DFT results

compound; system; method; remark; (+2/0) charge transition level above the VBM of In0.5Ga0.5As [eV]
O on As's site with added H near the interface of Al2O3 on As-terminated In0.5Ga0.5As(001); 4.4 Å into the In0.5Ga0.5As from interface 1, the upper As-terminated (001) face of In0.5Ga0.5As against Al2O3; HISS; "one site in one model; its depth differs with its charge; the same calculation in HSE06 missed its lab check"; 0.39